Simulation summary

Formula, Symmetry, System, Method, Result
zinc-blende ZnSe, F-43m, +1.5% uniaxial strain along [001], DFT-LDA, elastic strain energy 0.808 meV/atom; axial stress under uniaxial loading (tensile positive) 0.819 GPa
Zn3S2Te, "P3m1, no. 156", -1% isotropic strain within the (0001) plane, DFT (PBEsol), elastic strain energy 2.371 meV/atom; ⟨σ∥⟩ (tension positive) -1.356 GPa
Fr2NaGaCl5F, "I4mm, no. 107", shear strain of +1.8% between the [110] and [001] directions, r2SCAN meta-GGA, elastic strain energy 0.455 meV/atom; shearing stress 0.311 GPa
ordered KNa0.5Li0.5S0.5Se0.5, "Pmm2, no. 25", -0.5% isotropic strain within the (100) plane, DFT (PBEsol), elastic strain energy 0.205 meV/atom; ⟨σ∥⟩ (tension positive) -0.267 GPa
ordered Sc0.5In0.5N, "R-3m, no. 166", "(0001) biaxial strain, ε∥ = +2.4%, ε⊥ = 0", DFT-LDA, elastic strain energy 20.77 meV/atom; ⟨σ∥⟩ (tension positive) 11.29 GPa
Al2NP, "P3m1, no. 156", -1% isotropic strain within the (0001) plane, vdW-DF2, elastic strain energy 2.249 meV/atom; ⟨σ∥⟩ (tension positive) -2.240 GPa
rock-salt zinc(II) oxide, -, "(110) biaxial strain, ε∥ = +1.5%, ε⊥ = 0", r2SCAN meta-GGA, elastic strain energy 5.802 meV/atom; ⟨σ∥⟩ (tension positive) 6.091 GPa
RbRaF6, "Pm-3, no. 200", +2% [001] uniaxial strain, PET-MAD-S 1.6 (machine-learned potential), elastic strain energy -3.577 meV/atom; axial stress under uniaxial loading (tensile positive) -1.557 GPa
GaAl2As3, "P3m1, no. 156", +0.8% isotropic strain within the (11-20) plane, GFN1-xTB (tight binding), elastic strain energy 1.043 meV/atom; ⟨σ∥⟩ (tension positive) 0.928 GPa
c-Zr3N4, I-43d, +1% biaxial strain in the (110) plane, AM05, elastic strain energy 2.960 meV/atom; ⟨σ∥⟩ (tension positive) 4.496 GPa
Ga4BAs5, "R3m, no. 160", "+1% strain along the [11-20] axis, no transverse cell relaxation", r2SCAN meta-GGA, elastic strain energy 0.948 meV/atom; axial stress under uniaxial loading (tensile positive) 1.431 GPa
ordered In0.2Al0.8N, "R-3m, no. 166", +1.6% isotropic strain within the (0001) plane, r2SCAN meta-GGA, elastic strain energy 9.310 meV/atom; ⟨σ∥⟩ (tension positive) 9.973 GPa